- SrPd in Pnma: r²SCAN ΔHf -0.60 eV/atom
- Cs2KWF6 in R-3m: HSE calculated minimum direct band gap 2.68 eV